Within DFT (PBEsol), BeZnS2 (space group P-4m2) is found to have a lattice parameter a of 3.584 Å, a lattice parameter c of 5.151 Å, a density of 3.475 g/cc, a nearest-neighbor distance averaged over all atoms of 2.168 Å, a shortest Zn–X distance (X in the first shell) of 2.294 Å and a distance from zinc to the furthest atom in its first coordination sphere of 2.294 Å.

Zr4AsP3Te2Se2 (space group P1) was studied in DFT (r2SCAN), where its atomic volume equals 20.9 Å3/atom.